First-principles data

La2Ga3Al5 (Ibam, orthorhombic); r2SCAN; states at the Fermi level per eV per atom of its element (La 5d): 0.90; states at the Fermi level per eV per atom of its element (La 4f): 0.18; states at the Fermi level per eV per atom of its element (Ga 4s): 0.13; states at the Fermi level per eV per atom of its element (Ga 4p): 0.25; states at the Fermi level per eV per atom of its element (Al 3p): 0.22
La3Rh4Pb13 (Pm-3n, cubic); r2SCAN; states at the Fermi level per eV per atom of its element (La 5d): 0.36; states at the Fermi level per eV per atom of its element (La 4f): 0.087; states at the Fermi level per eV per atom of its element (Rh 4d): 0.36; states at the Fermi level per eV per atom of its element (Pb 6s): 0.060; states at the Fermi level per eV per atom of its element (Pb 6p): 0.27
Ni3B (I-4, tetragonal); r2SCAN; states at the Fermi level per eV per atom of its element (Ni 3d): 0.74; states at the Fermi level per eV per atom of its element (B 2p): 0.21
Co2GaAl (P4/mmm, tetragonal); r2SCAN; states at the Fermi level per eV per atom of its element (Co 3d): 0.42; states at the Fermi level per eV per atom of its element (Ga 4s): 0.009; states at the Fermi level per eV per atom of its element (Ga 4p): 0.10; states at the Fermi level per eV per atom of its element (Al 3p): 0.10